First-principles data

When tetragonal Hf4Mn (I4/m, #87) is calculated with r2SCAN, the density of states within about 0.2 eV of the Fermi level is 0.847 states/eV per atom.

When monoclinic ordered Sn2Ge0.5Si0.5C (Pm, #6) (under uniaxial strain of +4.5% in the [100] direction) is calculated with HSE06, the computed band gap is 0.00 eV.